Task: estimate the HSE06 result for tetragonal Rb3LiO8 in I4/mmm, tetragonal (remark: the magnetic order is undecided).
Answer: largest site-resolved magnetic moment 0.34 μ_B, net magnetization 0.22 T and magnetic energy difference ΔE = E_other − EFM (lowest-energy other order) 0.0 meV per magnetic atom

Q: What does HSE06 give for triclinic Mn5Mg4Te3O18 in P-1, triclinic?
A: The atomic volume is 11.6 Å³/atom.

Task: estimate the the study of a defect (r2SCAN, against HSE06's band edges) result for N on O's site in SiO2 in Pm-3m.
Answer: defect formation energy for a midgap Fermi level, minimized over the allowed atomic chemical potentials 2.53 eV

Q: What does the study of a defect (r2SCAN, against HSE06's band edges) give for a Fe interstitial in cubic Ag3Ge5P6 in I-43m, cubic?
A: The defect formation energy for a midgap Fermi level, minimized over the allowed atomic chemical potentials is 2.61 eV and the interstitial formation energy at mid-gap (elemental reference) is 1.34 eV.

Q: What does HSE06 give for ScSbS3 in P21/m?
A: The atomic volume is 25.2 Å³/atom.

Q: What does r2SCAN+rVV10 give for orthorhombic WVSe4 in Pmmn, orthorhombic?
A: The atomic volume is 20.6 Å³/atom.

Q: What does r2SCAN give for rhombohedral Fe9Sc2Th in R-3m, rhombohedral?
A: The elongation of the equilibrium crystal shape is 1.007, the equilibrium morphology flatness is 1, the largest {hkl} Wulff area fraction is 29 %, the mean specific surface energy of the Wulff polyhedron is 2.01 J m⁻², the 5 nm particle formation energy is 0.150 eV atom⁻¹ and the sphericity of the Wulff shape is 0.98.

Task: estimate the r2SCAN result for a H interstitial in hexagonal tricopper silicide in P63/mmc, hexagonal.
Answer: E_bind (single H interstitial) -0.79 eV, ΔV on adding one H atom 3.1 Å^3 and change in total magnetic moment of the cell on adding one H atom 0.00 μ_B

Task: estimate the r2SCAN result for the hexagonal Hf5Ge3(0001) surface in P63/mcm, hexagonal.
Answer: surface energy γ 1.89 J m⁻²

Task: estimate the PBEsol result for orthorhombic InCo2Y6 in Immm, orthorhombic.
Answer: net magnetic moment μ 0.00 μ_B/atom

Q: What does r2SCAN give for the orthorhombic RuHf8Te6(012) surface in Pmmn, orthorhombic?
A: The surface energy γ is 0.73 J m⁻².

Q: What does r2SCAN+rVV10 give for the triclinic RhBi24Sb7S48(111) surface in P1, triclinic?
A: The surface energy γ is 0.31 J m⁻².

Q: What does r2SCAN give for the orthorhombic CaSrGe(001) surface in Pnma, orthorhombic (remark: on (001), C next to Ca and Sr, H to Ca, Ge and Sr)?
A: The kinetic barrier to dissociation of surface-bound CH4 with the r2SCAN meta-GGA is 1.01 eV, the r2SCAN E_act for surface dissociation of CH4 (gas-phase initial state) is 0.878 eV and the ETS(CH4 dissociation, r²SCAN) is 0.88 eV.

Task: estimate the r2SCAN result for cubic Fe15Ti16Mg in Fm-3m, cubic.
Answer: atomic volume 12.9 Å³/atom

Task: estimate the r2SCAN result for monoclinic Cu2GeTe2S in Cc, monoclinic.
Answer: density ρ 5.66 g/cc, E_hull (compound itself excluded from the hull) 69 meV per atom, atomisation energy per atom 3.35 eV atom⁻¹ and density of states at the Fermi energy 0.10 per eV per atom

Q: What does PBEsol give for the triclinic Sr3CuZr4As8O32(3-21) surface in P1, triclinic (remark: perhaps lowered by a distortion)?
A: The surface energy γ is 0.53 J m⁻².